First-principles data

- orthorhombic CrMo in #65, (0 1 0)-oriented surface, 10.7 Å film: PBEsol work function 4.66 eV
- tetragonal BaLi2GeO4 in #121, (1 0 0)-oriented surface, 5.4 Å film: GW (G₀W₀@r2SCAN) calculated smallest direct gap 5.529 eV
- cubic ZnIrScY in #216, (1 1 0)-oriented surface, 7.1 Å film: r²SCAN density of states within about 0.2 eV of the Fermi level 0.713 states/eV per atom
- Sc2SeS in R3m: r²SCAN formation energy -2.01 eV per atom
- triclinic BeSe8 in #1, far pair: HSE06+D3(BJ) (remark: doubtful: it includes the strain energy of another functional's geometry) interaction energy of the pair (negative for attraction) -0.951 eV
- tetragonal Pd3ScYMg in #139: r2SCAN+D3(BJ) density of states within about 0.4 eV of the Fermi level 0.473 states/eV per atom, energy of mixing from MgSc2Pd3 and MgY2Pd3 in the P4/mmm structure 20.12 meV/atom
- triclinic AlGaSbAs in #1: r2SCAN0 (remark: doubtful) onset of strong absorption (10 per μm) 2.935 eV, reflectance at 589 nm 31.81 %, refractive index at 589 nm 3.583, extinction coefficient at 589 nm 0.110, refractive index at 193 nm 1.734, extinction coefficient at 193 nm 3.299
- trigonal ScRbGeBr6 in #149, (11-20)-oriented surface, 14.0 Å film: HSE06 calculated band gap 3.85 eV
- tetragonal Sc4Y in #139, neutral missing Sc atom (next to 12 Sc), 25-atom cell: r²SCAN density of states within about 0.4 eV of the Fermi level 1.788 states/eV per atom
- monoclinic Au5Ca4Si3 in #8, neutral C interstitial, 36-atom cell: PBEsol density of states within about 0.4 eV of the Fermi level 0.357 states/eV per atom
- tetragonal Nb2TaO6 in #136, (0 0 1)-oriented surface, 8.7 Å film: optB88-vdW density of states within about 0.2 eV of the Fermi level 0.431 states/eV per atom
- orthorhombic Nb2CN in #36, S atom occupying a N lattice site, 1 in 8: r²SCAN substitution energy 0.88 eV
- orthorhombic AgKRbP in #38, neutral P-on-Ag antisite, 32-atom cell: DD-RSH-CAM calculated widest gap near the Fermi level 1.598 eV, calculated gap between filled and empty levels 1.598 eV
- SrCa2Au in Pnma: PET-MAD-S 1.6 (machine-learned potential) volume 35.0 Å³ per atom
- tetragonal Na2KCsTe2 in #99, As atom occupying a Te lattice site (site 2 of 2), 1 in 8: LDA (remark: doubtful: it includes the strain energy of another functional's geometry) substitution energy 2.62 eV
- tetragonal AuRb3I2 in #139, (1 0 0)-oriented surface, 10.2 Å film: SOGGA ionization potential 4.81 eV
- tetragonal HfSc2Mg in #123, (1 1 0)-oriented surface, 4.5 Å film: HSE06 calculated band gap 0.00 eV
- orthorhombic AgFrS in #63, (1 0 0)-oriented surface, 10.7 Å film: HSE12 ionization potential 4.85 eV
- orthorhombic copper cadmium germanium selenide in #31, (1 1 0)-oriented surface, 10.4 Å film: PBEsol calculated band gap 0.78 eV [measured: bulk Cu2CdGeSe4 (orthorhombic, Pmn21): band gap = 1.2 eV]
- AuCuAl in Ama2, In substituting for Au, 1 in 12: PBEsol density of states within about 0.4 eV of the Fermi level 0.241 states/eV per atom
- MoZn3 in P63/mmc, (0001) surface, 4.4 Å film: SG4 (remark: doubtful) work function 4.34 eV
- orthorhombic CsClF2 in #58, neutral missing Cl atom, 32-atom cell, from the pure elements: SOGGA (remark: doubtful: it includes the strain energy of another functional's geometry) formation energy 2.08 eV
- orthorhombic Al2ZnBa2 in #71: PBEsol lowest optical phonon at the zone centre (negative if imaginary) 50.04 cm⁻¹
- Ag3Te in P63/mmc, (11-20) surface, 9.2 Å film: AM05 density of states within about 0.2 eV of the Fermi level 0.267 states/eV per atom
- rhombohedral NbZr3Te8 in #166, atomically thin sheet, 2 layers: rVV10 cleavage energy 0.40 J/m²
- triclinic Cd3Pb4S5Te2 in #1, neutral Te-on-Pb antisite (site 2 of 4), 28-atom cell: PBEsol mean outward shift of the defect site's first shell of neighbours 0.037 Å, largest shift of a host atom 0.390 Å
- tetragonal Zn4Cu3Ag in #123: PBEsol density of states within about 0.4 eV of the Fermi level 0.253 states/eV per atom
- tetragonal Fe2BaSi2 in #139, (1 0 1)-oriented surface, 11.4 Å film: r²SCAN calculated band gap 0.00 eV
- Mo2AsP in Pmc21: HSEsol volume 14.8 Å³ per atom
- cubic Ti3MgC in #221, neutral missing C atom, 40-atom cell: r2SCAN+D3(BJ)-ATM density of states within about 0.4 eV of the Fermi level 0.700 states/eV per atom
- tetragonal Mn3Ta2Ti in #123: PBEsol lattice constant a 3.002 Å, lattice constant c 8.980 Å, density 11.79 g/cm³, mean distance to the nearest neighbour 2.592 Å, mean distance from Ta to its 8 nearest neighbours 2.603 Å
- hexagonal CoNbGe in #186, (11-20)-oriented surface, 8.0 Å film: PBEsol surface energy 2.58 J/m²